Simulation summary

According to r²SCAN, FeCr3Te6 (P-31c) has a shear modulus μ of 24 GPa and an elastic modulus (E) of 61 GPa.